{"compound": "CdI2-type SnSe2", "system": "ε_[1-100] = +2.25%, uniaxial", "expt.": "unstrained SnSe2 (CdI2 type (C6), P-3m1): smallest direct gap 1.62 eV (direct transition, optical absorption)", "method": "r2SCAN+D3(BJ)", "theoretical min. direct gap [eV]": 1.310}
{"compound": "ZnHg3Te4", "space_group": "R3m", "method": "HSE12s", "theoretical min. direct gap [eV]": 0.374}
{"compound": "In4GaBAs6", "space_group": "C222, #21", "method": "DFT-HSE06", "theoretical min. direct gap [eV]": 0.435, "harmonic mean of the directional hole effective masses [m₀]": 0.080}
{"compound": "ordered PbS0.2Se0.2Te0.6", "space_group": "R3m, #160", "method": "r2SCANh", "theoretical min. direct gap [eV]": 1.766}
{"compound": "PdSO4", "space_group": "C2/c, #15", "method": "DSH", "theoretical min. direct gap [eV]": 5.469}
{"compound": "YGaCO", "space_group": "R-3m, #166", "system": "lattice parameters set to YAlCO values", "method": "DFT-r2SCAN", "theoretical min. direct gap [eV]": 2.050}
{"compound": "LuAs2O4Cl", "space_group": "P4/mmm", "method": "DFT-HSE06", "theoretical min. direct gap [eV]": 2.444}
{"compound": "Cs2YbCl4 (cesium ytterbium chloride)", "space_group": "I4/mmm, #139", "method": "M06-HF", "remark": "4f levels left out", "theoretical min. direct gap [eV]": 10.68}
{"compound": "MgIn2GeN4", "space_group": "I-42m, #121", "system": "-1.5% (100) biaxial strain", "method": "RS-DDH", "theoretical min. direct gap [eV]": 2.113}
{"compound": "In3GaTe2SeS", "space_group": "Cm", "system": "+2.25% shear strain between [001] and [010]", "method": "DD-RSH-CAM", "theoretical min. direct gap [eV]": 1.488}
{"compound": "CsInRuH6", "space_group": "P312", "method": "DFT (LDA)", "theoretical min. direct gap [eV]": 2.188}
{"compound": "ordered In0.5Ga0.5Se", "space_group": "P3m1, #156", "system": "applied [11-20]–[0001] shear of +3%", "method": "HSE06+D3", "theoretical min. direct gap [eV]": 1.344, "strain energy per atom [meV atom⁻¹]": 0.426, "shear stress [GPa]": 0.159}